Computed values

According to PBEsol ΔSCF on r2SCAN+rVV10 geometries, a C atom (in C5CrO5; bonded to O and Cr; C-O 1.15 Å, C-Cr 1.84 Å) of the adsorbed product of the step Cr(CO)6 → Cr(CO)5* + CO on OH-terminated m-HfO$_{2}$($\bar{1}$11) (terminal OH: 2.3 nm⁻², bridging OH: 2.3 nm⁻²) (at a coverage of 0.76/nm²) (remark: its lab check passed, but had no case like this; the product may have lower forms; less sure, as electrons probably drifted into a level that the hole pulls down) has a C 1s core ionization energy (relative to the vacuum level of the surface with no adsorbate, calibrated using one experimental peak) of 291.77 eV.
At the PBEsol ΔSCF on r2SCAN+rVV10 geometries level, a C atom (bonded to 2 H, N and C; one of 4 alike) of intact adsorbed SiH2(NEt2)2 on pristine monoclinic ZrO$_{2}$($\bar{1}$11) (at a coverage of 0.75/nm²) (remark: its lab check passed, but had no case like this) shows a C 1s core ionization energy (relative to the vacuum level of the surface with no adsorbate, calibrated using one experimental peak) of 290.55 eV.
At the HSE06 ΔSCF on r2SCAN+rVV10 geometries level, a C atom (in C2H2; bonded to H and C, and to Si of the surface) of reacted C2H2 (turned into C3H5 (with CH3 from the slab, on Si)) on SiO$_{2}$(101) (α-cristobalite, OSiMe3: 2.4 nm⁻², OH: 2.4 nm⁻²) (at a coverage of 0.61/nm²) (remark: its lab check passed, but had no case like this; one of several forms of this termination; other products may be lower) shows a C 1s core ionization energy (relative to the vacuum level of the surface with no adsorbate, calibrated using one experimental peak) of 288.41 eV.
At the RPBE ΔSCF on r2SCAN+rVV10 geometries level, a C atom (bonded to H and 2 C, and to Ru of the surface; one of 4 alike) of intact adsorbed (benzene)(1,3-cyclohexadiene)ruthenium on clean Ru(0001) (at a coverage of 0.99/nm²) (remark: its lab check passed, but had no case like this; partly dissociated, with a bond stretched by over 18%) shows a C 1s binding energy (referenced to the Fermi level, calibrated to one measured line) of 283.95 eV.
According to RPBE ΔSCF on r2SCAN+rVV10 geometries, a C atom (in C8H20N2Si; bonded to 3 H and C; 3.1 Å above the adsorbate-free surface's top heavy atom; one of 2 alike) of reacted SiH2(NEt2)2 (split into C8H21N2Si (on Mo) and H (on Mo)) on clean Mo(110) (at a coverage of 0.65/nm²) (remark: its lab check passed, but had no case like this; other products may be lower) has a C 1s binding energy (referenced to the Fermi level, calibrated to one measured line) of 284.67 eV.
According to RPBE ΔSCF on r2SCAN+rVV10 geometries, a C atom (in C2H5; bonded to 3 H and C) of the adsorbed product of the step ZnEt2 → ZnEt* + Et* on clean Cu(100) (at a coverage of 0.99/nm²) (remark: its lab check passed, but had no case like this; the product may have lower forms) has a C 1s binding energy (referenced to the Fermi level, calibrated to one measured line) of 284.27 eV.
According to PBEsol ΔSCF on r2SCAN+rVV10 geometries, a C atom (in C2H5; bonded to 2 H and C, and to Si of the surface) of reacted C2H6 (split into C2H5 (on Si) and H (on N)) on beta-Si$_{3}$N$_{4}$ (0001) (clean surface) (at a coverage of 0.67/nm²) (remark: its lab check passed, but had no case like this; the surface is metastable, as it has a lower form; other products may be lower) has a C 1s core ionization energy (relative to the vacuum level of the surface with no adsorbate, calibrated using one experimental peak) of 289.27 eV.